Crystal & Case & Theory & Remark & Result \\
\hline
amorphous In-Zn mixed oxide with a molar In-to-Zn ratio of 5:1 & O atom (neighbours In at 2.06 Å (which has 5 O), In at 2.16 Å (5 O), In at 2.32 Å (6 O); 2.36 Å from the defect) at an O vacancy (charge +2; the missing O was bonded to 4 In; nearest metals In at 2.1 Å, In at 2.2 Å, In at 2.4 Å, In at 2.8 Å and In at 3.6 Å) & HSE06 on r2SCAN geometries & such values missed their lab check; a learned potential made the glass; the sign means little, as η is near 1 & oxygen-17 quadrupolar coupling C_Q 5.43 MHz; quadrupole asymmetry parameter η 0.91 \\
InGaZnO4 (amorphous, quench rate = 3 K/ps) & O atom (bonded to 1 In, 2 Ga and 1 Zn; 2.89 Å from the defect) at an O vacancy holding two H (charge 0; as two H on metals; the missing O was bonded to 1 In, 1 Ga and 1 Zn; nearest metals Zn at 2.1 Å, In at 2.1 Å, Zn at 2.7 Å, Ga at 3.0 Å and Ga at 3.1 Å) & LAK on r2SCAN geometries & such values missed their lab check; a learned potential made the glass; the sign means little, as η is near 1 & oxygen-17 quadrupolar coupling C_Q -2.72 MHz \\
amorphous In-Ga oxide (In:Ga = 1:2) & O atom (bonded to 1 In and 2 Ga; 3.10 Å from the defect) at interstitial H (charge +1; as a hydroxyl; nearest metals Ga at 2.4 Å, In at 2.5 Å, Ga at 2.6 Å, In at 2.7 Å and Ga at 2.8 Å) & DFT (r2SCAN) & such values missed their lab check; a learned potential made the glass & oxygen-17 quadrupolar coupling C_Q 5.23 MHz; quadrupole asymmetry parameter η 0.56 \\
amorphous In-Zn mixed oxide with a molar In-to-Zn ratio of 1:3 & O atom (bonded to 1 In and 3 Zn; 3.36 Å from the defect) at an O vacancy (charge +2; the missing O was bonded to 4 Zn; nearest metals Zn at 2.4 Å, Zn at 2.5 Å, Zn at 2.6 Å, Zn at 2.6 Å and Zn at 3.3 Å) & LAK on r2SCAN geometries & such values missed their lab check; a learned potential made the glass; includes a lasting rearrangement of the glass & oxygen-17 quadrupolar coupling C_Q 1.52 MHz \\
In-Ga-Zn oxide (amorphous, 3:2:1 metal atomic ratio) & O atom (bonded to 2 In and 2 Zn; to 3 In and 2 Zn without the defect; 3.13 Å from the defect) at interstitial H (charge -1; as a hydroxyl; nearest metals Ga at 2.3 Å, Zn at 2.5 Å, Ga at 2.6 Å, In at 2.8 Å and In at 2.8 Å) & DFT (r2SCAN) & such values missed their lab check; a learned potential made the glass; metals trap two of the electrons, and in HSE06 such forms are almost never as stable as charge +1; includes a lasting rearrangement of the glass & oxygen-17 quadrupolar coupling C_Q 2.10 MHz; quadrupole asymmetry parameter η 0.69 \\
In-Ga-Zn oxide (amorphous, 1:3:2 metal atomic ratio) & O atom (bonded to 2 Ga and 1 Zn; 2.72 Å from the defect) at interstitial H (charge +1; as a hydroxyl; nearest metals Zn at 2.5 Å, In at 2.7 Å, Zn at 2.8 Å, Ga at 3.0 Å and Zn at 3.0 Å) & LAK on r2SCAN geometries & such values missed their lab check; a learned potential made the glass & oxygen-17 quadrupolar coupling C_Q 5.01 MHz \\
amorphous Ga-Zn oxide (Ga:Zn = 5:1) & O atom (of a hydroxyl; neighbours Ga at 1.89 Å (which has 5 O), Ga at 1.94 Å (3 O); H at 0.970 Å; 0.97 Å from the defect) at interstitial H (charge -1; as a hydroxyl; nearest metals Ga at 2.4 Å, Ga at 2.4 Å, Zn at 2.9 Å, Ga at 2.9 Å and Ga at 3.3 Å) & DFT (r2SCAN) & such values missed their lab check; a learned potential made the glass; metals trap two of the electrons, and in HSE06 such forms are almost never as stable as charge +1 & oxygen-17 quadrupolar coupling C_Q 7.90 MHz; quadrupole asymmetry parameter η 0.76 \\
In-Ga-Zn oxide (amorphous, 2:1:1 metal atomic ratio) & O atom (bonded to 1 In, 1 Ga and 2 Zn; 2.82 Å from the defect) at interstitial H (charge -1; as a hydroxyl; nearest metals Zn at 2.5 Å, Zn at 2.6 Å, Ga at 2.7 Å, In at 2.8 Å and Ga at 3.0 Å) & DFT (r2SCAN) & such values missed their lab check; a learned potential made the glass; the structure isn't a minimum in HSE06; metals trap two of the electrons, and in HSE06 such forms are almost never as stable as charge +1; includes a lasting rearrangement of the glass & oxygen-17 quadrupolar coupling C_Q 3.09 MHz; quadrupole asymmetry parameter η 0.52 \\
amorphous In-Zn oxide (In:Zn = 2:1) & O atom (bonded to 4 In; 3.46 Å from the defect) at an O vacancy holding one H (charge +1; as H on metal; the missing O was bonded to 3 In; nearest metals In at 2.0 Å, In at 2.1 Å, In at 2.8 Å, In at 3.3 Å and In at 3.7 Å) & LAK on r2SCAN geometries & such values missed their lab check; a learned potential made the glass & oxygen-17 quadrupolar coupling C_Q -1.99 MHz \\
In-Ga-Zn oxide (amorphous, 5:1:6 metal atomic ratio) & O atom (bonded to 2 In and 2 Zn; 3.76 Å from the defect) at an O vacancy holding one H (charge +1; as H on metal; the missing O was bonded to 2 In and 2 Zn; nearest metals Zn at 1.9 Å, In at 2.0 Å, In at 2.2 Å, Zn at 2.4 Å and Zn at 3.0 Å) & HSE06 on r2SCAN geometries & such values missed their lab check; a learned potential made the glass; the sign means little, as η is near 1 & oxygen-17 quadrupolar coupling C_Q 2.77 MHz \\
In-Ga-Zn oxide (amorphous, 5:1:3 metal atomic ratio) & O atom (bonded to 3 In and 1 Zn; 3.21 Å from the defect) at an O vacancy holding one H (charge +1; as H on metal; the missing O was bonded to 2 In and 1 Zn; nearest metals In at 2.1 Å, In at 2.1 Å, Zn at 2.2 Å, In at 3.2 Å and Zn at 3.2 Å) & LAK on r2SCAN geometries & such values missed their lab check; a learned potential made the glass & oxygen-17 quadrupolar coupling C_Q 3.15 MHz \\
amorphous In-Ga-Zn oxide (In:Ga:Zn = 3:1:1) & O atom (bonded to 2 In, 1 Ga and 1 Zn; 3.92 Å from the defect) at interstitial H (charge +1; as a hydroxyl; nearest metals In at 2.6 Å, In at 2.6 Å, In at 3.0 Å, Ga at 3.2 Å and In at 3.8 Å) & HSE06 on r2SCAN geometries & such values missed their lab check; a learned potential made the glass & oxygen-17 quadrupolar coupling C_Q 2.02 MHz \\